compound; symmetry; system; theory; remark; result
WReO6; -; sheet; DFT (PBEsol); doubtful; work function 6.87 eV
Ga2Al5P7; R3m; -1% uniaxial strain along [11-20]; DFT (PBEsol); -; volume 20.3 Å³/atom
NiBa₄; #43; biaxially strained by -1% in the (001) plane; r2SCAN meta-GGA; -; "density of states within about 0.2 eV of the Fermi level 0.835 states/eV per atom; energy relative to the unstrained cell 0.816 meV/atom; mean in-plane stress, positive in tension -0.184 GPa"
Cs2TlBiCl6; Fm-3m; -; r2SCAN meta-GGA; -; "elastic constant C11 45.61 GPa; elastic constant C12 5.58 GPa; elastic constant C44 0.16 GPa; shear modulus (Hill average) 4.73 GPa; Young's modulus (Hill average) 13.10 GPa"
ZnSn₅Mg₂O₈; #99; -; rev-vdW-DF2; doubtful; mean electron effective mass 0.48 m_e
CdLi₂SiS₃Te; #8; -; HSE06 hybrid DFT; -; mean electron effective mass 0.26 m_e
Pt₂Ni₄Fe₆Mn₃; #2; -; r2SCAN meta-GGA; doubtful; volume 12.6 Å³/atom
Lu₂AsTe; #187; -; HISS+SOC; -; density of states within about 0.4 eV of the Fermi level 0.333 states/eV per atom
C10H8Br2F2N2Pt; P-1; at 0.5 GPa; r2SCAN+rVV10; doubtful; hole mass (harmonic mean over directions) 4.052 m_e
GaMg₇; #187; -; HSE06 hybrid DFT; -; density of states within about 0.2 eV of the Fermi level 0.296 states/eV per atom
La2Y2O4I3Br; I4mm; on the lattice of La2Bi2O4I3Br; DSH; -; calculated band gap 5.51 eV
MnCoNi2Al4; P4/mmm; -; DFT (PBEsol); -; "elastic constant C33 277.1 GPa; elastic constant C44 132.1 GPa; Poisson's ratio (Hill average) 0.260; longitudinal speed of sound in a polycrystal 7.251 km/s; transverse speed of sound in a polycrystal 4.127 km/s; elastic Debye temperature 602.5 K"
AuCu₅Co₄Hf₆; #38; uniaxial strain ε = -1.6% along [001]; r2SCAN+rVV10; -; volume 15.2 Å³/atom
AlTlPAs; #109; using the InAlPAs cell parameters; HSE06 hybrid DFT; -; calculated band gap 0.00 eV
Fe2Ni9As; P4/mmm; at 7.5 GPa; DFT-LDA; -; net magnetic moment 0.80 μB/atom
Ge₃Cl₈; #219; at a pressure of 6 GPa; evGW0@r2SCAN; -; calculated band gap 6.66 eV
BaCo4O7; P63/m; -; SevenNet-0 (machine-learned potential); not the ground state; "elastic constant C44 24.41 GPa; Poisson's ratio (Hill average) 0.335; longitudinal speed of sound in a polycrystal 4.718 km/s; transverse speed of sound in a polycrystal 2.353 km/s; elastic Debye temperature 338.1 K"
C28H18P6; P-1; -; HSE06+D3; -; calculated smallest direct gap 1.915 eV
Nb3SnC; Cmcm; -; PET-MAD-S 1.6 (machine-learned potential); -; formation energy -0.46 eV/atom
ZnCdMg₄S₆; #10; -; optB88-vdW; -; calculated smallest direct gap 1.657 eV
TiSi₂C₃; #36; -; RPA@r2SCAN; -; formation energy -0.20 eV/atom
Zr5WZn2; I4/mmm; on the lattice of Ti5WZn2; DFT-LDA; -; density of states within about 0.2 eV of the Fermi level 0.823 states/eV per atom
GeSn5N8; F-43m; -; PET-OMAD-S (machine-learned potential); -; "shear modulus (Hill average) 108.1 GPa; Young's modulus (Hill average) 270.4 GPa; elastic constant C11 281.8 GPa; elastic constant C12 129.6 GPa; elastic constant C44 136.8 GPa; Poisson's ratio (Hill average) 0.250"
C₆H₆In₂F₂O₄; #2; at a pressure of 2 GPa; DD-RSH-CAM; -; calculated band gap 5.59 eV
ordered Ta₁.₅Nb₀.₅Si; #63; -; PET-OMAD-S (machine-learned potential); without LO-TO splitting; highest zone-center phonon frequency 398 cm-1
CuSi; #71; -; DFT (PBEsol); -; "transverse speed of sound in a polycrystal 3.122 km/s; elastic Debye temperature 434.9 K"
KCoNiF6; Imma; -; r2SCAN meta-GGA; -; largest spin moment on one atom 3.190 μB
CoRu₄Mo₃; #35; -; DFT (PBEsol); -; "density of states within about 0.2 eV of the Fermi level 0.928 states/eV per atom; shear modulus (Hill average) 128.9 GPa; Young's modulus (Hill average) 338.0 GPa; Poisson's ratio (Hill average) 0.311; longitudinal speed of sound in a polycrystal 6.439 km/s; transverse speed of sound in a polycrystal 3.372 km/s"
ordered Hf₀.₅Zr₀.₅GeO₄; #111; -; DFT-LDA; doubtful; hole mass (harmonic mean over directions) 1.625 m_e
ZnSr₂PAs; #36; at a pressure of 4 GPa; HSE12; -; "calculated smallest direct gap 1.689 eV; median energy of the optical transitions 4.713 eV"
C₁₄N₂H₆TeSe; #1; -; r2SCAN+D4; doubtful; hole mass (harmonic mean over directions) 0.520 m_e
CuPd; #59; -; r2SCAN meta-GGA; -; bulk modulus 172 GPa